WNa₂OF₆ (Cm) by the Bethe-Salpeter equation for an X-ray absorption spectrum (on r2SCAN's bands) -> Bethe–Salpeter O 1s photoabsorption cross section at the lowest-energy peak 5.18 Mb
NaWO₂F₅ (Fmm2) by the Bethe-Salpeter equation for an X-ray absorption spectrum (on r2SCAN's bands) -> Bethe–Salpeter O 1s photoabsorption cross section at the lowest-energy peak 5.91 Mb
Ga₃OCl₅ (P1̄), element: O by the Bethe-Salpeter equation for an X-ray absorption spectrum (on r2SCAN's bands) -> Bethe–Salpeter O 1s photoabsorption cross section at the lowest-energy peak 3.13 Mb
SnTi₃O₈ (Immm) by the Bethe-Salpeter equation for an X-ray absorption spectrum (on r2SCAN's bands) (remark: at one of O's 3 sites) -> Bethe–Salpeter O 1s photoabsorption cross section at the lowest-energy peak 1.39 Mb
NOF₆B (C2) by the Bethe-Salpeter equation for an X-ray absorption spectrum (on r2SCAN's bands) -> Bethe–Salpeter O 1s photoabsorption cross section at the lowest-energy peak 5.02 Mb
OF₈S (P1) by the Bethe-Salpeter equation for an X-ray absorption spectrum (on r2SCAN's bands) -> Bethe–Salpeter O 1s photoabsorption cross section at the lowest-energy peak 10.4 Mb
AlNOF₄ (Pc) by the Bethe-Salpeter equation for an X-ray absorption spectrum (on r2SCAN's bands) -> Bethe–Salpeter O 1s photoabsorption cross section at the lowest-energy peak 9.53 Mb
TaCuCOF₆ (P2₁3), element: O by the Bethe-Salpeter equation for an X-ray absorption spectrum (on r2SCAN's bands) -> Bethe–Salpeter O 1s photoabsorption cross section at the lowest-energy peak 7.23 Mb